Simulation summary

## NbSSe [R3m], on the lattice of ReSSe
rev-vdW-DF2 results
D(E) averaged from about 0.2 eV below to about 0.2 eV above EF: 1.065 states/eV per atom
average Fermi velocity: 1.921 10⁵ m/s

## TiHI [P63/mmc]
DFT (PBEsol) results
volume per atom: 23.8 A^3/atom